First-principles data

## Zr$_2$CN in R$\bar{3}$m, No. 166, biaxially strained by +0.75% in the (0001) plane
PBE+SOC results
density of states within about 0.2 eV of the Fermi level: 0.249 states/eV per atom
mean Fermi velocity: 8.036 10⁵ m/s

## W$_2$Ta in I4/mmm, No. 139
r2SCAN results
density of states within about 0.2 eV of the Fermi level: 0.410 states/eV per atom
mean Fermi velocity: 7.321 10⁵ m/s

## Ni$_2$PtFe in Pmma, No. 51
AM05 results
density of states within about 0.2 eV of the Fermi level: 0.812 states/eV per atom
spin polarisation near the Fermi level: -56.78 %
largest spin moment on one atom: 2.965 μB

## Sn$_2$Ni$_3$Sb$_2$ in Cm, No. 8, biaxially strained by -1% in the (001) plane
PBE results
density of states within about 0.2 eV of the Fermi level: 0.396 states/eV per atom

## HfTiNbN3 in I4mm
PBE results
density of states within about 0.2 eV of the Fermi level: 0.356 states/eV per atom

## hexagonal close-packed Ru, biaxially strained by -1% in the (0001) plane
PBE results
density of states within about 0.2 eV of the Fermi level: 0.827 states/eV per atom
mean Fermi velocity: 6.405 10⁵ m/s
energy relative to the unstrained cell: 5.959 meV/atom
mean in-plane stress, positive in tension: -6.983 GPa

## yuanjiangite (SnAu)
revTPSS results
density of states within about 0.2 eV of the Fermi level: 0.319 states/eV per atom
mean Fermi velocity: 11.44 10⁵ m/s

## L21 ZnNi$_2$Ge
RPBE results
density of states within about 0.2 eV of the Fermi level: 0.588 states/eV per atom
mean Fermi velocity: 5.263 10⁵ m/s

## MnTe in P6$_3$/mmc, No. 194
PBEsol results
remark: doubtful
density of states within about 0.2 eV of the Fermi level: 0.378 states/eV per atom

## Nb3C2 in P63/mmc
PBE results
density of states within about 0.2 eV of the Fermi level: 0.686 states/eV per atom

## TaTiC$_2$ in Pmmn, No. 59, shear strain of +3% between the [001] and [100] directions
rev-vdW-DF2 results
density of states within about 0.2 eV of the Fermi level: 0.298 states/eV per atom
energy relative to the unstrained cell: 7.800 meV/atom
shear stress: 7.808 GPa

## Ni$_3$CoGe$_2$Si$_2$ in Pm, No. 6
PBEsol results
density of states within about 0.2 eV of the Fermi level: 0.297 states/eV per atom